DFT results

formula  symmetry  system  functional  remark  net spin moment of the cell [μB]  largest spin moment on one atom [μB]
ZrTiS4  P-3m1  neutral Zr interstitial, under +1% of biaxial strain in the (0001) plane, 24-atom cell  revTPSS  doubtful: the moment doesn't fit the electron count, so bands are partly filled on this k-mesh  0.667  0.154
Al5 Ga1 N6  Cm  C(N) defect (site 1 of 6), C doping level: 5.56%  DFT (LDA)  -  1  0.529
Al1 Hf2 O8 V1  I-4  v(O)^0 defect (next to 1 Al), 24 atoms/cell  DFT (PBE)  -  2  0.946
K2 Nb1 O6 Ta1  Fm-3m  Hg(K) defect, 1 out of 6  DFT (PBE)  doubtful  0.379  0.175